First-principles data

Within r²SCAN, Ru5CoPd3Pt (Pmm2) (remark: doubtful) is found to have a calculated electronic band gap of 0.00 eV. C11H17NO3 (P1) (uniaxial strain ∥ [001]: +1.5%) was studied in HSE06+BSE, where its binding energy E_bind of the lowest momentum-direct exciton equals 2.100 eV, its optical gap (lowest bright exciton) equals 4.028 eV and its n at 589 nm including e–h interaction equals 1.709. Within WC, L12 Ni3Sn (Pm-3m) (+1% biaxial strain in the (001) plane) is found to have an average electron speed at the Fermi level of 1.489 10⁵ m/s and a mean in-plane stress σ_∥ (positive = tensile) of 2.511 GPa. Within r²SCAN, LaCe2In2 (Imm2) (uniaxial strain ∥ [100]: -0.8%) is found to have a near-Fermi-level density of states (DOS, window half-width ≈ 0.2 eV) of 1.091 states/eV per atom, a near-E_F spin polarization of 46.38 % and a maximum spin magnetic moment on a single atom of 0.923 μ_B. Within r²SCAN, BaAgF6 (R-3m) is found to have a volume of 14.7 Å³ per atom. Within r²SCAN, Ga2SiO5 (Cmcm) is found to have a volume of 10.1 Å³ per atom. Within MS-PBEl, U2Pd2Sn (P4/mbm) is found to have a net magnetic moment μ of 0.88 μB/atom. Ta3W2Mo3 (Imm2) was studied in PET-MAD-S 1.6 (machine-learned potential), where its modulus of rigidity (Hill average) equals 85.31 GPa, its Hill-averaged Young's modulus equals 221.5 GPa, its Poisson's ratio (Hill) equals 0.298, its speed of sound (longitudinal, polycrystalline) equals 4.446 km/s, its polycrystalline shear wave velocity equals 2.384 km/s and its Θ_D (elastic) equals 310.9 K. Within PET-OMat-S (machine-learned potential), Cu9InSn2 (P4/mmm) is found to have a formation energy per atom of 0.04 eV atom⁻¹. Within PBEsol, Bi2Si3O9 (P6_3/m) (+1.5% (10-10) biaxial strain) is found to have an average electron effective mass of 0.79 m0. FeNiSe (P-3m1) was studied in SOGGA, where its 589 nm reflectivity equals 49.78 %, its index of refraction at 589 nm equals 2.736, its k at 589 nm equals 2.799, its index of refraction at 193 nm equals 1.853 and its k at 193 nm equals 1.691. NbNi2Al5 (I4/mmm) was studied in r²SCAN, where its B_0 equals 149 GPa.